Calculated properties

Q: What does DFT-PBEsol give for the band of the Si-Cl stretch of Cl bonded to Si (one mode per cell) at the reacting site after the step SiH2Cl2(g) → SiH2Cl* + Cl* (at two bonded surface atoms (bare Ge and bare Ge)) on otherwise hydrogen-terminated Si(110) surface (slab model with a cell area of 1.3 nm²) (remark: the product may have lower forms)?
A: The avg. bond length (stretching bonds) is 2.066 angstrom.

Task: estimate the r²SCAN+rVV10 result for the band of the Si-O stretch of OH bonded to Si (mixed with the bend of OH bonded to Si; motion of the slab's own bonds; 3 modes per cell) at the reacting site before the step O-H* + SiMe2(NMe2)2 → O-SiMe2(NMe2)* + HNMe2 on α-cristobalite SiO₂(101) with a single-silanol density of 4.9 nm⁻² (slab model with a cell area of 1.6 nm²).
Answer: avg. bond length (stretching bonds) 1.630 angstrom, Cartesian spring constant between the bonded atoms along the internuclear axis 26.3 eV/Å² and share of the assigned vibration in the band 54 %